rev-vdW-DF2 run on N2O/Ru(0001) with 1.3 preadsorbed C6H5C2H5 per nm², 1.59 nm² cell, PhEt: ethylbenzene finished: net Bader charge of the adsorbate = -1.26 e, work-function difference between the surface with and without the adsorbate = 0.19 eV, highest unscaled harmonic adsorbate frequency ω_max = 852 cm^-1
r2SCAN+rVV10 run on N2 on an otherwise clean Mo(110) surface, molecularly adsorbed at 0.89 per nm² finished: net Bader charge of the adsorbate = -1.50 e, ΔΦ_ads = 0.03 eV
r2SCAN+rVV10 run on MeNH2 adsorbed on amorphous SiO2 with 4.1 OH per nm², molecularly adsorbed at 0.69 per nm² (remark: one small patch, and a learned potential made the glass; the surface is metastable, as it has a lower form) finished: net Bader charge of the adsorbate = 0.12 e, change in vacuum level on adsorption = -0.06 eV
rev-vdW-DF2 run on Ir(CH2CHCH2)(CH2CCH2) adsorbed on Ir(111) finished: net Bader charge of the adsorbate = -0.06 e, adsorption-induced work function change at a coverage of one adsorbate per 1.03 nm² = -1.34 eV, highest unscaled harmonic adsorbate frequency ω_max = 3089 cm^-1
rev-vdW-DF2 run on CHC-precovered Rh(111) (4.0 CHC per nm²) with adsorbed CH4, A = 1.01 nm² (remark: the surface itself rearranges) finished: net Bader charge of the adsorbate = -0.01 e, work-function difference between the surface with and without the adsorbate = 0.00 eV, highest unscaled harmonic adsorbate frequency ω_max = 3050 cm^-1
r2SCAN+rVV10 run on atomic Cl adsorbed on chlorinated monoclinic HfO2(-111), with 2.3 terminal Cl and 6.9 bridging Cl per nm², at an adsorbate coverage of 0.76 per square nanometre finished: net Bader charge of the adsorbate = -0.24 e, change in vacuum level on adsorption = 0.36 eV, absolute net spin population of the adsorbate from Hirshfeld analysis = 0.69 μ_B
rev-vdW-DF2 run on Al(Me-amd)I adsorbed on Al/Ni-terminated NiAl(110), Me-amd: N,N'-dimethylacetamidinate finished: net Bader charge of the adsorbate = 0.25 e, adsorption-induced work function change at a coverage of one adsorbate per 0.94 nm² = -0.86 eV, highest unscaled harmonic adsorbate frequency ω_max = 3057 cm^-1
r2SCAN+rVV10 run on hydroxylated α-Al2O3(0001) (15.3 bridging OH per nm²) with adsorbed GeH2, molecularly adsorbed at 0.73 per nm² finished: net Bader charge of the adsorbate = -0.05 e, change in vacuum level on adsorption = 0.60 eV
rev-vdW-DF2 run on CCHCHC adsorbed on Si-terminated NbSi2(10-12) finished: net Bader charge of the adsorbate = -3.30 e, adsorption-induced work function change at a coverage of one adsorbate per 1.53 nm² = -0.26 eV, highest unscaled harmonic adsorbate frequency ω_max = 3047 cm^-1
rev-vdW-DF2 run on C2* on Si-terminated TiSi2(021) (C49 phase, cell with a < c < b) finished: net Bader charge of the adsorbate = -2.83 e, adsorption-induced work function change at a coverage of one adsorbate per 1.36 nm² = 0.06 eV, highest unscaled harmonic adsorbate frequency ω_max = 1074 cm^-1
rev-vdW-DF2 run on SiH3 adsorbed on (100)-oriented CoSi with Co/Si termination after predeposition of 12.8 Si atoms/nm², A = 1.17 nm² finished: net Bader charge of the adsorbate = 0.04 e, work-function difference between the surface with and without the adsorbate = 0.03 eV, highest unscaled harmonic adsorbate frequency ω_max = 2144 cm^-1
rev-vdW-DF2 run on cyclo-CH(O)CHCHCHCHCHCHCH_ads at the Cu(111) surface finished: net Bader charge of the adsorbate = -0.97 e, adsorption-induced work function change at a coverage of one adsorbate per 0.9 nm² = -0.91 eV, highest unscaled harmonic adsorbate frequency ω_max = 3054 cm^-1
r2SCAN+rVV10 run on Ti(NMe2)4 adsorbed on bare Si(100), with buckled dimers (p(2×2)), molecularly adsorbed at 0.85 per nm² (remark: partly dissociated, with a bond stretched by over 18%) finished: net Bader charge of the adsorbate = -0.45 e, change in vacuum level on adsorption = -1.63 eV
r2SCAN+rVV10 run on HBr adsorbate on the Ti-terminated face of bare TiN(111), molecularly adsorbed at 1.08 per nm² (remark: the slab's magnetism is unchecked; the slab's magnetism is probably much exaggerated; at best metastable, as a reacted form is lower in r2SCAN+rVV10) finished: net Bader charge of the adsorbate = -0.15 e, ΔΦ_ads = -0.51 eV, absolute net spin population of the adsorbate from Hirshfeld analysis = 0.15 μ_B
rev-vdW-DF2 run on Al(N(CH3)2)Cp adsorbed on Al/Co-terminated CoAl(110) finished: net Bader charge of the adsorbate = -0.30 e, adsorption-induced work function change at a coverage of one adsorbate per 0.91 nm² = -0.91 eV, highest unscaled harmonic adsorbate frequency ω_max = 3041 cm^-1
rev-vdW-DF2 run on CH3N(C)CH adsorbed on the W(110) surface finished: net Bader charge of the adsorbate = -1.37 e, adsorption-induced work function change at a coverage of one adsorbate per 1.14 nm² = -0.62 eV, highest unscaled harmonic adsorbate frequency ω_max = 3053 cm^-1